First-principles data

TASK gives a vacant O site with 2 additional H near the a-SiO2/a-InGaZnO4 interface (model #2) (1.2 Å into the amorphous InGaZnO4 from interface 1) (remark: one site in one model; one charge is only metastable; the glass itself may hold the carrier; the passivant doesn't stay bonded at the defect; the defect moves or rebonds away from this site; includes a wider rearrangement of the stack; an unsure charge correction; the same calculation in HSE06 missed its lab check) a (+4/+2) charge transition level above the a-InGaZnO4 VBM of 2.54 eV.
HSE06 predicts that W_Ga with added H near the a-Al2O3/a-InGaZnO4 interface (0.5 Å into the amorphous InGaZnO4 from interface 1) (remark: one site in one model; one charge is only metastable; the passivant doesn't stay bonded at the defect; includes a wider rearrangement of the stack; this method missed its lab check) has a (+4/+3) charge transition level above the a-InGaZnO4 VBM of 3.68 eV.